First-principles data

- InO5V2(023) surface (No. 63), O-terminated, with O, O, O, In and V2O beneath: DFT (r2SCAN) specific surface energy 0.84 J m⁻²
- wolframite-type InNbO4, Nb interstitial: DD-RSH-CAM emission bandwidth at 300 K for hole capture by a center of charge +4 0.79 eV